DFT results

rev-vdW-DF2 predicts that Zr on Se's site in free-standing monolayer 2H-WSe2 (remark: a lower bound, as the guest's own compounds aren't counted; not checked against measurements) has a neutral defect formation energy under W-rich conditions, with μ_Zr referenced to hcp Zr of 1.74 eV and a neutral defect formation energy under Se-rich conditions, with μ_Zr referenced to hcp Zr of 2.48 eV.
r2SCAN+rVV10 gives adsorbed Si atom (Si_ad) on free-standing monolayer 1T-HfS<sub>2</sub> (remark: depends on the cell's size; not checked against measurements) a formation energy when neutral (from diamond-structure Si) of 2.46 eV.
r2SCAN+rVV10 gives Mo-site Co paired with a neighbouring Te vacancy in free-standing ML 2H-MoTe<sub>2</sub> (remark: not checked against measurements) a formation energy when neutral (from hcp Co, bcc Mo and solid Te) of 3.17 eV.
rev-vdW-DF2 gives substitutional C at an inner N site in a freestanding WSi<sub>2</sub>N<sub>4</sub> monolayer (remark: depends on the cell's size; not checked against measurements) a formation energy when neutral (from graphite and N2 gas) of 2.86 eV.
rev-vdW-DF2 predicts that substitutional Si on the S site in freestanding 1T-PtS<sub>2</sub> monolayer (remark: the same atoms are lower as another defect; a lower bound, as the guest's own compounds aren't counted; not checked against measurements) has a defect formation energy in the neutral charge state, Pt-rich limit, bulk diamond-cubic Si as the Si reservoir of 0.77 eV and a defect formation energy in the neutral charge state, S-rich limit, bulk diamond-cubic Si as the Si reservoir of 1.27 eV.
HSE06 hybrid DFT predicts that Sn on Mo's site beside an adatom of H in free-standing monolayer 2H-MoS2 (remark: a lower bound, as the guest's own compounds aren't counted; not checked against measurements) has a defect formation energy for q = 0, Mo-rich limit, Sn in equilibrium with α-Sn, H in equilibrium with H<sub>2</sub> gas of 5.63 eV and a defect formation energy for q = 0, S-rich limit, Sn in equilibrium with α-Sn, H in equilibrium with H<sub>2</sub> gas of 2.71 eV.
HSE06 hybrid DFT gives an adatom of F on free-standing monolayer GeSe (puckered) (remark: not checked against measurements) an uncharged-defect formation energy (μ from F<sub>2</sub> gas) of -2.31 eV.
rev-vdW-DF2 gives a freestanding 2H-phase WS<sub>2</sub> monolayer with one W atom replaced by Ta under 2% in-plane biaxial tension (remark: a lower bound, as the guest's own compounds aren't counted; not checked against measurements) an energy of formation when neutral, tungsten-rich, taking tantalum from its bcc crystal of -0.71 eV and an energy of formation when neutral, sulfur-rich, taking tantalum from its bcc crystal of -3.16 eV.
HSE06 hybrid DFT predicts that Si_B next to an adsorbed H atom in freestanding single-layer h-BN (remark: depends on the cell's size; a lower bound, as the guest's own compounds aren't counted; not checked against measurements) has a formation energy when neutral (B-rich, with Si from diamond-structure Si and H from H2 gas) of 1.29 eV and a formation energy when neutral (N-rich, with Si from diamond-structure Si and H from H2 gas) of -1.38 eV.
rev-vdW-DF2 gives La substituting for Mo in free-standing monolayer 2H-MoSe<sub>2</sub> (remark: a lower bound, as the guest's own compounds aren't counted; not checked against measurements) a formation energy when neutral (Mo-rich, with La from double-hcp La) of 1.48 eV and a formation energy when neutral (Se-rich, with La from double-hcp La) of -0.37 eV.
rev-vdW-DF2 gives free-standing pentagonal PdSe<sub>2</sub> ML with Os on one Pd site (remark: not checked against measurements) a formation energy when neutral (from hcp Os and fcc Pd) of 2.99 eV.
rev-vdW-DF2 gives free-standing pentagonal PdS<sub>2</sub> ML with Ag on one Pd site (remark: a lower bound, as the guest's own compounds aren't counted; not checked against measurements) a ΔE<sub>f</sub>, neutral charge state, S-rich, Ag supplied by fcc Ag of 0.73 eV and a ΔE<sub>f</sub>, neutral charge state, Pd-rich, Ag supplied by fcc Ag of 1.31 eV.
HSE06 hybrid DFT predicts that Si on Sn's site in free-standing monolayer SnO (remark: the same atoms are lower as another defect; not checked against measurements) has a formation energy when neutral (from diamond-structure Si and α-Sn) of -0.96 eV.
rev-vdW-DF2 gives Sn adatom on free-standing monolayer black phosphorus (remark: not checked against measurements) an E<sub>form</sub> of the neutral defect relative to bulk α-Sn of 1.26 eV.
r2SCAN+rVV10 predicts that adsorbed In atom (In_ad) on free-standing monolayer 1T-HfSe<sub>2</sub> (remark: depends on the cell's size; not checked against measurements) has an E<sub>form</sub> of the neutral state, In-rich limit (μ_In = bulk In) of 0.43 eV.